First-principles data

An O atom (bonded to 2 In, 1 Ga and 1 Zn; 3.16 Å from the defect) at an O vacancy (charge 0; the missing O was bonded to 3 In; nearest metals In at 1.7 Å, In at 2.1 Å, In at 2.4 Å, Ga at 2.9 Å and Ga at 3.5 Å) in amorphous InGaZnO4 (cooled at 3 K/ps) was studied in r²SCAN (remark: such values missed their lab check; a learned potential made the glass; the sign means little, as η is near 1), where its ¹⁷O NMR quadrupolar coupling parameter C_Q equals -1.57 MHz and its quadrupolar asymmetry parameter ηQ equals 0.98.